First-principles data

At the r2SCAN level, interstitial B diffusion in 4H-SiC (P6₃mc) (q=+3) shows a migration barrier (within the (0 0 1) plane) of 1.39 eV and a upper bound on the migration barrier (in all three dimensions) of 3.07 eV.

According to r2SCAN, the N–vacancy pair moving on the O sublattice in hexagonal La₂O₃ (P3̄m1) (q=-1) (remark: At the highest saddle the closed shell isn't the lowest electronic state) has a migration barrier (within the (0 0 1) plane) of 1.85 eV, a top of the highest hop in which the guest moves of 1.85 eV and a upper bound on the migration barrier (in all three dimensions) of 2.02 eV.

According to HSE06, Ta migration by the interstitial mechanism in Al2O3 (corundum, charge +2, unpaired electrons: 1) (remark: this method missed its lab check) has a migration barrier (along [0 0 1]) of 2.87 eV.

At the RPA+ on r2SCAN's orbitals level, interstitial Ti diffusion in rutile SnO₂ (q=+3, unpaired electrons: 1) (remark: At the lowest form or the saddle a carrier is only weakly bound, and spreads over much of the supercell; r2SCAN's gap at that k-point is only 0.37 eV in one structure, and the RPA is unsure at small gaps; r2SCAN's own value at that k-point differs by 0.65 eV from that with the cell's usual sampling, so the defect's levels disperse or its state differs; The program warned of lost_moment; this method missed its lab check) shows a migration barrier (along [0 0 1]) of 0.88 eV.

At the HSE06 level, interstitial Mn diffusion in GaSb (q=+2, unpaired electrons: 5) shows a migration barrier (in all three dimensions) of 0.51 eV.

At the r2SCAN level, the Mn–vacancy pair moving on the Ta sublattice in WC-type TaN (P6̄m2) shows a migration barrier (within the (0 0 1) plane) of 3.13 eV, a top of the highest hop in which the guest moves of 1.92 eV and a upper bound on the migration barrier (in all three dimensions) of 4.22 eV.

At the HSE06 level, S migration by the interstitial mechanism in AlAs (F-43m) (zinc-blende, charge -2) shows a migration barrier (in all three dimensions) of 1.43 eV.

At the r2SCAN level, interstitial Ag diffusion in tetragonal TiSrO₃ (q=+1) (remark: this method missed its lab check) shows a migration barrier (in all three dimensions) of 1.29 eV.

At the r2SCAN level, interstitial Ru diffusion in polar orthorhombic HfO₂ (q=+1, unpaired electrons: 1) (remark: this method missed its lab check) shows a migration barrier (along [0 0 1]) of 2.44 eV.

At the HSE06 level, the N–vacancy pair moving on the O sublattice in monoclinic ZrO₂ (P2₁/c) (q=+1) shows a migration barrier (within the (1 0 0) plane) of 2.17 eV and a top of the highest hop in which the guest moves of 2.17 eV.

At the HSE06 level, interstitial K diffusion in orthorhombic YF₃ (Pnma) (q=+1) shows a migration barrier (along [0 1 0]) of 0.53 eV.

According to r2SCAN, the P–vacancy pair moving on the Si sublattice in C54 TiSi₂ (Fddd) has a migration barrier (along [1 0 0]) of 0.90 eV, a top of the highest hop in which the guest moves of 0.34 eV, a upper bound on the migration barrier (within the (0 0 1) plane) of 1.04 eV and a upper bound on the migration barrier (in all three dimensions) of 1.05 eV.

According to RPA+ on HSE06's orbitals, interstitial N diffusion in zinc-blende ZnS (q=+1, unpaired electrons: 2) (remark: If the spin changes on the way, to 0 unpaired electrons, the barrier in r2SCAN could be as low as 1.32 eV; If the spin changes on the way, to 0 unpaired electrons, the barrier in HSE06 could be as low as 1.35 eV; In r2SCAN, in the smaller cell, this record's own spin lies at only 1.59 eV at the highest saddle of the path with 0 unpaired electrons; this method missed its lab check) has a migration barrier (in all three dimensions) of 1.98 eV.

At the CCSD(T) embedded in RPA+ level, interstitial Mn diffusion in bixbyite In₂O₃ (q=+2, unpaired electrons: 5) (remark: this method missed its lab check) shows a migration barrier (in all three dimensions) of 0.96 eV.

According to r2SCAN, interstitial Hf diffusion in ordered zinc-blende SiGe (q=0, unpaired electrons: 2) (remark: If the spin changes on the way, to 0 unpaired electrons, the barrier in HSE06 could be as low as 1.75 eV) has a migration barrier (in all three dimensions) of 1.89 eV.

At the HSE06 level, Sn migration by the interstitial mechanism in HfSiO4 (I41/amd) (zircon-type, charge +4) shows a migration barrier (along [0 0 1]) of 1.42 eV.